When the Al-Ti pair (Al on Cu's site and Ti on Cu's site) in Cu (Fm-3m, cubic) (108 atoms in the defect-free supercell) is calculated with PBEsol on rescaled r2SCAN geometries (remark: not checked against measurements; only an order of magnitude, with no vibrational entropy), the log10 of the equilibrium pairing constant (the pairs' concentration over the product of the lone atoms', all per host atom, in dilute solution at 100 °C) is 1.6 and the log10 of the equilibrium pairing constant (the pairs' concentration over the product of the lone atoms', all per host atom, in dilute solution at 400 °C) is 1.5.